DFT results

boron in place of an tungsten atom in amorphous WN, site-averaged; RPBE on r2SCAN geometries (remark: not checked against measurements; a learned potential made the glass; some hops differ from the host atom's; sites were chosen for an easy hop of the host's atom); E<sub>b</sub>(solute–V_W), neighbouring pair, positive for attraction 0.37 eV
rhodium in place of an tungsten atom in amorphous W<sub>39</sub>Si<sub>23</sub>N<sub>38</sub>, site-averaged; RPBE on r2SCAN geometries (remark: not checked against measurements; a learned potential made the glass; only 2 sites gave a value; sites were chosen for an easy hop of the host's atom); E<sub>b</sub>(solute–V_W), neighbouring pair, positive for attraction 0.13 eV; activation energy offset from tungsten self-diffusion by vacancy hopping (migration energy difference minus vacancy binding energy) -0.24 eV
Cu on W's site in amorphous Ta40W35Si25, mean over sites; r2SCAN (remark: not checked against measurements; a learned potential made the glass; only 1 site gave a value; sites were chosen for an easy hop of the host's atom); E<sub>b</sub>(solute–V_W), neighbouring pair, positive for attraction 0.31 eV; energy barrier for hopping into an adjacent W vacancy 2.11 eV; activation energy offset from tungsten self-diffusion by vacancy hopping (migration energy difference minus vacancy binding energy) -0.97 eV
silver in place of an tungsten atom in amorphous W<sub>2</sub>N, site-averaged; r2SCAN (remark: not checked against measurements; a learned potential made the glass; sites were chosen for an easy hop of the host's atom); E<sub>b</sub>(solute–V_W), neighbouring pair, positive for attraction 0.14 eV
rhodium in place of an tungsten atom in amorphous W<sub>2</sub>C, site-averaged; PBEsol on r2SCAN geometries (remark: not checked against measurements; a learned potential made the glass; sites were chosen for an easy hop of the host's atom); E<sub>b</sub>(solute–V_W), neighbouring pair, positive for attraction -0.19 eV; energy barrier for hopping into an adjacent W vacancy 0.42 eV; activation energy offset from tungsten self-diffusion by vacancy hopping (migration energy difference minus vacancy binding energy) -0.17 eV
indium in place of an tungsten atom in amorphous WN, site-averaged; RPBE on r2SCAN geometries (remark: not checked against measurements; a learned potential made the glass; only 1 site gave a value; sites were chosen for an easy hop of the host's atom); E<sub>b</sub>(solute–V_W), neighbouring pair, positive for attraction 0.47 eV; activation energy offset from tungsten self-diffusion by vacancy hopping (migration energy difference minus vacancy binding energy) -1.86 eV
tantalum in place of an tungsten atom in amorphous WN, site-averaged; RPBE on r2SCAN geometries (remark: not checked against measurements; a learned potential made the glass; some hops differ from the host atom's; sites were chosen for an easy hop of the host's atom); E<sub>b</sub>(solute–V_W), neighbouring pair, positive for attraction -0.01 eV; activation energy offset from tungsten self-diffusion by vacancy hopping (migration energy difference minus vacancy binding energy) -0.07 eV
rhodium in place of an tungsten atom in amorphous W<sub>36</sub>Si<sub>14</sub>N<sub>50</sub>, site-averaged; PBEsol on r2SCAN geometries (remark: not checked against measurements; a learned potential made the glass; some hops differ from the host atom's; only 2 sites gave a value; sites were chosen for an easy hop of the host's atom); E<sub>b</sub>(solute–V_W), neighbouring pair, positive for attraction 0.19 eV
Cu on W's site in amorphous WSi2, mean over sites; RPBE on r2SCAN geometries (remark: not checked against measurements; a learned potential made the glass; some hops differ from the host atom's; sites were chosen for an easy hop of the host's atom); E<sub>b</sub>(solute–V_W), neighbouring pair, positive for attraction 0.24 eV; activation energy offset from tungsten self-diffusion by vacancy hopping (migration energy difference minus vacancy binding energy) -1.58 eV
Na on W's site in amorphous W2C, mean over sites; r2SCAN (remark: not checked against measurements; a learned potential made the glass; only 2 sites gave a value; sites were chosen for an easy hop of the host's atom); E<sub>b</sub>(solute–V_W), neighbouring pair, positive for attraction -0.16 eV
ruthenium in place of an tungsten atom in amorphous W<sub>64</sub>B<sub>20</sub>N<sub>16</sub>, site-averaged; r2SCAN (remark: not checked against measurements; a learned potential made the glass; sites were chosen for an easy hop of the host's atom); E<sub>b</sub>(solute–V_W), neighbouring pair, positive for attraction -0.11 eV; energy barrier for hopping into an adjacent W vacancy 0.80 eV; activation energy offset from tungsten self-diffusion by vacancy hopping (migration energy difference minus vacancy binding energy) 0.02 eV
silver in place of an tungsten atom in amorphous WN, site-averaged; r2SCAN (remark: not checked against measurements; a learned potential made the glass; some hops differ from the host atom's; sites were chosen for an easy hop of the host's atom); E<sub>b</sub>(solute–V_W), neighbouring pair, positive for attraction -0.13 eV
ruthenium in place of an tungsten atom in amorphous W<sub>2</sub>N, site-averaged; PBEsol on r2SCAN geometries (remark: not checked against measurements; a learned potential made the glass; sites were chosen for an easy hop of the host's atom); E<sub>b</sub>(solute–V_W), neighbouring pair, positive for attraction 0.01 eV; energy barrier for hopping into an adjacent W vacancy 1.57 eV; activation energy offset from tungsten self-diffusion by vacancy hopping (migration energy difference minus vacancy binding energy) -0.03 eV
iridium in place of an tungsten atom in amorphous WSi<sub>2</sub>, site-averaged; RPBE on r2SCAN geometries (remark: not checked against measurements; a learned potential made the glass; sites were chosen for an easy hop of the host's atom); E<sub>b</sub>(solute–V_W), neighbouring pair, positive for attraction 0.43 eV; energy barrier for hopping into an adjacent W vacancy 1.76 eV; activation energy offset from tungsten self-diffusion by vacancy hopping (migration energy difference minus vacancy binding energy) -0.91 eV
niobium in place of an tungsten atom in amorphous WN, site-averaged; PBEsol on r2SCAN geometries (remark: not checked against measurements; a learned potential made the glass; sites were chosen for an easy hop of the host's atom); E<sub>b</sub>(solute–V_W), neighbouring pair, positive for attraction -0.15 eV; energy barrier for hopping into an adjacent W vacancy 0.93 eV; activation energy offset from tungsten self-diffusion by vacancy hopping (migration energy difference minus vacancy binding energy) -0.12 eV